compound, symmetry, case, functional, nuclear quadrupole coupling constant (NQCC) of gallium-69 [MHz], net spin within the atom's Voronoi cell [electrons]
wurtzite gallium mononitride, P63mc, "complex of Ga-site Ca and Ga-site B, charge 0, spin 1/2, about Cs symmetry, nucleus: Ga with 4 N at 1.93 to 1.96 Å, 1.96 Å from the atom with the most spin", r2SCAN on HSE06 geometries, 11.3, -0.005
β-gallia, -, "complex of Ga-site Ti and Ga-site Al, charge 0, spin 1/2, on the Ga site with 6 O at a mean 2.00 Å and the Ga site with 6 O at a mean 2.00 Å, about C1 symmetry, nucleus: Ga with 4 O at 1.83 to 1.87 Å, 3.44 Å from the atom with the most spin", r2SCAN on HSE06 geometries, 15.0, 0.001